Crystal	Case	Functional	Remark	-1/-2 CTL referenced to the 4H-SiC VBM [eV]
interstitial carbon near the 4H-SiC(11-20)/SiO2 interface	a-SiO2, distance to interface 1 = 2.2 Å, q = +2: bonds to 1 O + 1 Si, q = -2: bonds to 1 O + 2 Si	TASK	one site in one model; one charge is only metastable; includes a wider rearrangement of the stack; not converged with the cell's size; the same calculation in HSE06 missed its lab check	3.88